Computed values

At the GGA-PBE level, Au4Cu (R-3m) shows a density of electronic states g(E) within roughly 0.4 eV on either side of the Fermi level of 0.309 states/eV per atom.
At the rev-vdW-DF2 level, the TiNbP2 (100) surface (Imm2) (film thickness 8.3 Å) shows a vacuum work function of 4.71 eV.
At the DFT-LDA level, the Cd2Zn3S4Se (11-20) surface (R3m) (film thickness 4.0 Å) shows an electron affinity (EA) of 3.78 eV.
Experiment gives SiC (cubic, F-43m) an ionisation energy of 7 eV (photoemission threshold). At the rev-vdW-DF2 level, a sheet of SiC (P-6m2) (number of layers: 3) shows an IP of 5.32 eV.